First-principles data

Formula & Space group & Functional & Average distance from Sb to its 7 nearest neighbors [Å] \\
\hline
monoclinic BiSbS$_{2}$O$_{6}$F$_{2}$ & Pm & DFT-PBEsol & 2.395 \\